DFT results

## Zr2Ti5Ni2Al (P4/mbm)
r²SCAN results
permittivity at 633 nm (ε1): -1.1
permittivity at 633 nm (ε2): 26

## Ag2V2O7 (C2/m)
r²SCAN shifted to the HSE06 gap results
refractive index at long wavelengths: 2.61
electronic permittivity: 6.83
refractive index at 589 nm: 3.65
birefringence at long wavelengths: 0.987
birefringence at 589 nm: 2.365
onset of direct absorption at 1 per μm: 1.99 eV

## Rb<sub>3</sub>YPu<sub>2</sub>O<sub>9</sub> (P3m1, no. 156)
r²SCAN results
calculated least direct gap: 1.05 eV
calculated band gap with spin-orbit coupling: 0.68 eV

## Sr2Ni2In (Immm)
r²SCAN results
mean Bader charge (Sr): 1.23 e
mean Bader charge (Ni): -0.89 e
mean Bader charge (In): -0.67 e